Task: estimate the LDA result for neutral Ag_Mg in Ca₄MgAg₃ (P4/mmm) (32-site supercell, all Δμ = 0 relative to the elemental phases) (remark: doubtful: it includes the strain energy of another functional's geometry).
Answer: E_f -0.38 eV

Q: What does GGA-PBEsol give for neutral Asᵢ in ordered In₀.₇₅Ga₀.₂₅As (Pm) (32-site supercell, all Δμ = 0 relative to the elemental phases)?
A: The E_f is 2.00 eV.

Q: What does r²SCAN-L give for neutral V_P (3-fold site) in Al₃BN₂P₂ (P3m1) (32-site supercell, all Δμ = 0 relative to the elemental phases) (remark: doubtful: it includes the strain energy of another functional's geometry)?
A: The E_f is 4.23 eV.

Q: What does r²SCAN give for neutral Ni_Si in CeNi₉Si₂ (I4₁/amd) (24-site supercell, all Δμ = 0 relative to the elemental phases)?
A: The E_f is 2.41 eV.

Task: estimate the SevenNet-l3i5+D3(BJ) (machine-learned potential) result for a neutral Al vacancy (site 6 of 7) in Al7As5Sb2 (R3m) (42-atom cell, from the pure elements).
Answer: E_f 0.80 eV

Q: What does r²SCAN+SOC give for neutral V_Mo in ZrWMo₂S₈ (P-6m2) (36-site supercell, all Δμ = 0 relative to the elemental phases) (remark: doubtful: it includes the strain energy of another functional's geometry)?
A: The E_f is 6.09 eV.

Task: estimate the GGA-PBEsol result for a neutral Ga-on-Ca antisite in Ca2Ni2GaC (Immm) (24-atom cell, from the pure elements).
Answer: E_f 1.84 eV

Q: What does r²SCAN give for neutral Zr_Hf (site 1 of 2) in Hf₂ZrTaS₈ (P2/m) (24-site supercell, all Δμ = 0 relative to the elemental phases) (remark: doubtful: it includes the strain energy of another functional's geometry)?
A: The E_f is 0.06 eV.

Task: estimate the r²SCAN result for neutral Hᵢ in TaMn₂Ga (Fm-3m) (32-site supercell, all Δμ = 0 relative to the elemental phases) (remark: doubtful).
Answer: E_f 0.47 eV

Q: What does GGA-PBEsol give for neutral V_Ca (4-fold site) in BaCa₂Au₂ (Cmc2₁) (30-site supercell, all Δμ = 0 relative to the elemental phases)?
A: The E_f is 1.26 eV.

Q: What does r²SCAN give for neutral V_C in MgY₂ScC (P4/mmm) (30-site supercell, all Δμ = 0 relative to the elemental phases)?
A: The E_f is 1.24 eV.

Task: estimate the HSE result for a neutral Cu-on-Sn antisite (3-fold site) in ZrCuSn (P31m) (27-atom cell, from the pure elements) (remark: doubtful: it includes the strain energy of another functional's geometry).
Answer: E_f 1.23 eV

Task: estimate the r²SCAN+SOC result for a neutral Mg interstitial in Mg4ZnIn5 (P-1) (30-atom cell, from the pure elements) (remark: doubtful: it includes the strain energy of another functional's geometry).
Answer: E_f 0.42 eV

Task: estimate the HSE result for neutral Al_Si in ScAl₂Si (I-4m2) (36-site supercell, all Δμ = 0 relative to the elemental phases) (remark: doubtful: it includes the strain energy of another functional's geometry).
Answer: E_f 0.10 eV

Q: What does r²SCAN+SOC give for neutral V_Sr in Sr₂CaAu₂ (P4/mbm) (40-site supercell, all Δμ = 0 relative to the elemental phases) (remark: doubtful: it includes the strain energy of another functional's geometry)?
A: The E_f is 1.98 eV.

Task: estimate the GGA-PBEsol result for neutral Ca_Ag in Ca₄Pt₃Ag (R-3m) (32-site supercell, all Δμ = 0 relative to the elemental phases).
Answer: E_f 0.71 eV